Calculated properties

Formula	Space group	Method	Calculated energy band gap [eV]
V<sub>2</sub>CoRh<sub>9</sub> intermetallic	P4/mmm	hybrid DFT (HSE06)	0.00
C<sub>14</sub>H<sub>16</sub>FeN<sub>2</sub>O<sub>6</sub>	P2<sub>1</sub>/c	hybrid DFT (HSE06)	2.64
Ni<sub>5</sub>MnO<sub>4</sub>(BO<sub>3</sub>)<sub>2</sub>	Pmc2<sub>1</sub>	hybrid DFT (HSE06)	0.00
CsAtCl<sub>2</sub>	R-3m	r²SCAN+rVV10	2.27
CaPbGa<sub>4</sub>O<sub>8</sub> (calcium lead gallium oxide)	Imm2	DFT (r2SCAN)	3.93
Li<sub>3</sub>GaH<sub>6</sub> (lithium gallium hydride)	P2<sub>1</sub>/c	DFT (r2SCAN)	2.81
CsRuOsO<sub>6</sub> (cesium ruthenium osmium oxide)	Imma	hybrid DFT (HSE06)	0.33
LiTlSnBr<sub>6</sub> (lithium thallium tin bromide)	P-31c	hybrid DFT (HSE06)	2.20
Sr2PdO4	Pbam	hybrid DFT (HSE06)	2.17
Bi12NiO20	C2	hybrid DFT (HSE06)	0.57
CuPdF<sub>4</sub> (copper palladium fluoride)	Pnc2	r²SCAN+U	1.60
Nb<sub>6</sub>W<sub>5</sub>Fe intermetallic	Immm	DFT (r2SCAN)	0.00